Simulation summary

| crystal | system | theory | remark | result |
|---|---|---|---|---|
| am-InGaZnO<sub>4</sub> | Ga atom (bonded to 4 O; 2.80 Å from the defect) at interstitial H (charge -1; as H on metal; nearest metals In at 2.1 Å, In at 2.1 Å, Zn at 2.7 Å, Ga at 2.7 Å and In at 2.7 Å) | HSE06 on r2SCAN geometries | such values missed their lab check; a learned potential made the glass; usually not the lowest form at this charge | NQCC C_Q for Ga-71 -14.1 MHz |
| clean Cu(111) | reaction C4H9S* → C4H9* + S* at a full inhibitor layer of butanethiol (bound by BuSH → C4H9S* + ½ H2; 6.1 per nm²), slab cell with a surface area of 1.48 nm² | r2SCAN+rVV10 | - | net Bader charge of the reacting Cu atom at the TS 0.31 e; net Bader charge of the reacting C atom at the TS -0.16 e; net Bader charge of the reacting S atom at the TS -0.59 e |
| organosilicate glass (SiCOH) with two methyl groups to three Si (modelled as Si27C18O45H54) | one HCl molecule, at one cell's lowest site, centred 3.13 Å from the nearest atom of the undisturbed glass, closest contact H to O 1.93 Å, at rest | r2SCAN+rVV10 | the glass is a bond-switching model | ω<sub>harm</sub> of the guest (highest mode, fixed host) 2710 cm^-1; 2nd largest harmonic wavenumber of the guest species with the host immobilized 460 cm^-1; 3rd highest harmonic frequency from the guest-only partial Hessian 370 cm^-1; ω<sub>harm</sub> of the guest (4th highest mode, fixed host) 100 cm^-1; ω<sub>harm</sub> of the guest (5th highest mode, fixed host) 80 cm^-1; ω<sub>harm</sub> of the guest (6th highest mode, fixed host) 40 cm^-1 |
| H-free amorphous silicon oxycarbide (9% C) with one extra Al atom | defect charge 0, ensemble average over cells | DD-PBE0 on r2SCAN geometries | not checked against measurements; the glass is a bond-switching model; charge or spin leaves the guest in some cells | barrier to diffuse 10 Å from its lowest-energy site 3.33 eV |
| CH<sub>3</sub>N(CH)CH<sub>3</sub>(a) → CH<sub>3</sub>N(C)CH<sub>3</sub>(a) + H(a) on RhAl(110)-Al/Rh | - | optB88-vdW//rev-vdW-DF2 | not checked against measurements | reaction energy for separately adsorbed reactants and products -0.34 eV |
| H<sub>2</sub>* + I* -> HI* + H* step on the Mo(110) slab | - | rev-vdW-DF2 | not checked against measurements | reaction energy for separately adsorbed reactants and products 1.43 eV |
| a-SiO<sub>2</sub> (4.1 OH/nm²) | reaction Mo(CO)6 → Mo(CO)5* + CO at a full inhibitor layer of 1,2,4-triazole (bound by triazole + OH* → C2H2N3* + H2O; 3.4 per nm²), less one molecule per cell,, surface cell area 1.45 nm², p = 10 Pa | transition-state theory on optB88-vdW//r2SCAN+rVV10 | not checked against measurements; one patch of a glass that a learned potential made; the slab has a lower form; with estimated vibrations | log10[k(250 °C)/s⁻¹] for the adsorbed precursor state reacting -3.9 |
| bixbyite Y<sub>2</sub>O<sub>3</sub> | native oxygen interstitial (O<sub>i</sub>), charge -1, spin 1/2, about C1 symmetry, nucleus: Y with 7 O at 2.25 to 2.46 Å, 2.46 Å from the atom with the most spin | DD-PBE0 on HSE06 geometries | this charge is never the stable one | site spin magnetisation (Voronoi-cell integration) 0.005 electrons |
| Ce-substituted Hf<sub>0.5</sub>Zr<sub>0.5</sub>O<sub>2</sub> with the tetragonal P42/nmc structure and an Ce cation fraction of 6.25% | polar-phase (111) in-plane lattice, ε<sub>∥</sub> = 0%, this phase in its lowest-energy epitaxial orientation, single quasirandom Hf<sub>15</sub>Zr<sub>15</sub>Ce<sub>2</sub>O<sub>64</sub> supercell | r2SCAN+rVV10 | - | unit-cell volume per cation site 33.75 Å^3; half the trace of the in-plane stress tensor (tensile positive) 0.4 GPa |
| reaction RuHF2(g) → RuF2(g) + H(g) | - | PBE0-D3(BJ)//ωB97X-D3(BJ) | not checked against measurements | bond strength (BDE, 0 K) 2.27 eV |
| CH<sub>3</sub>CH<sub>2</sub>CH* dissociation to CH<sub>3</sub>CH<sub>2</sub>C* and H* on C54-phase TiSi<sub>2</sub>(131) with mixed Si/Ti termination (indexed with a < b < c) | - | harmonic transition-state theory on RPBE//rev-vdW-DF2 | - | log10 k<sub>f</sub>(200 °C) in s⁻¹ 4.9; log10 k<sub>f</sub>(300 °C) in s⁻¹ 6.4; log10 k<sub>f</sub>(400 °C) in s⁻¹ 7.4; log10(k<sub>rev</sub>/s⁻¹) at 300 °C, per site at unit coverages 9.5 |
| parallel bilayer InSe sliding from the AbbA BccB to the AbbA CaaC configuration | P<sub>⊥</sub> = 1 GPa, sites bottom → top, anions uppercase | rev-vdW-DF2 | not checked against measurements | a (fixed at the monolayer value) 4.035 Å; shift in the vacuum electrostatic potential step, Δ(V<sub>above</sub> − V<sub>below</sub>) 23.9 mV; switchable out-of-plane polarization P_2D (half the absolute change in dipole per area) 0.106 pC/m; C<sub>11</sub> (2D, monolayer) 51.9 N/m; C<sub>12</sub> (2D, monolayer) 13.9 N/m |
| 4H-SiC | silicon-site vacancy (V<sub>Si</sub>), 4H phase, -2 charge state, spin-1 state, on the Si k site, near-Cs symmetry | r2SCAN on HSE06 geometries | not fully relaxed | integrated spin density summed over all C sites 1.94 electrons; integrated spin density summed over all Si sites 0.06 electrons |
| oxygen interstitial (O_i) in a-In-Ga-Zn-O with In:Ga:Zn = 3:1:1 | charge 0, as a peroxide ion, with O bonded to In at 2.16 Å, In at 2.19 Å, and O bonded to In at 2.16 Å, In at 2.19 Å, Zn at 2.48 Å | r²SCAN | a learned potential made the glass | d_O–O 1.464 Å; highest defect-mode frequency in the harmonic, fixed-host approximation 896 cm^-1; average Bader charge of those O atoms -0.71 e |
| h-BN-like bulk AlN (layers kept flat) with 4.17% cation-site Mg and 4.17% anion-site O substitution | no applied stress, one SQS realization with cell contents Al<sub>46</sub>Mg<sub>2</sub>N<sub>46</sub>O<sub>2</sub> | LDA | not checked against measurements | energy difference from the wurtzite phase, E − E<sub>wurtzite</sub> 158.8 meV per formula unit |
| a-HfO<sub>2</sub> (6.7 OH/nm²) | reaction OH* + MeSH → SMe* + H2O (MeSH = methanethiol), slab cell with a surface area of 1.19 nm² | r2SCAN+rVV10 | an unconfirmed saddle; one patch of a glass that a learned potential made; the saddle may be that of another motion | d<sub>TS</sub>(H–O) of the bond formed in the reaction 1.10 Å; d<sub>TS</sub>(Hf–S) of the bond formed in the reaction 2.72 Å; S–H separation at the saddle point for the bond that breaks 1.81 Å; lower bound on the saddle-point imaginary frequency 73 cm^-1 |